Task: estimate the r2SCAN+rVV10 result for a surface Ru atom (bonded to 9 Ru, and to Cl of the adsorbate; 1.2 Å below the adsorbate-free surface's top heavy atom) beside intact adsorbed SiCl2 on Ru(0001) slab with an ordered (2×2) overlayer of O adatoms in threefold hcp positions (¼ monolayer) (coverage 0.99 per nm²) (remark: a bond of the surface opens).
Answer: smallest bonded Ru–Ru distance 2.58 Å, Ru-Ru bond length (max) 2.75 Å and length of the Ru-Cl bond to the adsorbed species 2.55 Å